HSE gives Hg2MgSTe2 [#8] (pressure: 0.5 GPa) a first-shell Mg bond distance (max.) of 2.423 Å and a ΔV/V of -1.110 %.
HSE predicts that ZrMgF6 [#123] (remark: doubtful) has a first-shell Mg bond distance (max.) of 2.153 Å.
HSE predicts that beta-MoMgO4 ((001) in-plane biaxial strain of -0.75%) has a first-shell Mg bond distance (max.) of 2.161 Å and a (001) out-of-plane strain of 0.467 %.
r²SCAN gives Sn2MgO3 [Pmn21] (+2% biaxial strain in the (001) plane) a first-shell Mg bond distance (max.) of 1.927 Å and a (001) out-of-plane strain of -1.647 %.
rev-vdW-DF2 predicts that Mg3Sn4GeO8 [Pm] (at 4.5 GPa) has a first-shell Mg bond distance (max.) of 2.128 Å and a ΔV/V of -8.196 %.
r²SCAN predicts that In3PtLaMg [#51] ((001) in-plane biaxial strain of -4.5%) has a first-shell Mg bond distance (max.) of 2.578 Å and a (001) out-of-plane strain of 4.315 %.
r²SCAN predicts that Ru2La2MgLiSi4 [#21] ((001) in-plane biaxial strain of +1.5%) has a first-shell Mg bond distance (max.) of 2.552 Å and a (001) out-of-plane strain of -1.157 %.
HSE gives AlMg2SbN4 [#31] a first-shell Mg bond distance (max.) of 2.108 Å.
r²SCAN predicts that MgGaZn2 [#51] (uniaxial strain ε = -1% along [001]) has a first-shell Mg bond distance (max.) of 3.069 Å and an average strain perpendicular to the loading direction of 0.285 %.